First-principles data

Calculations on In3AlGaBAs6 [#8] with LDA (remark: doubtful: it includes the strain energy of another functional's geometry) yield an alloy formation enthalpy from the Cm parent compounds GaAl4BAs6 and GaIn4BAs6 of -13.11 meV atom⁻¹.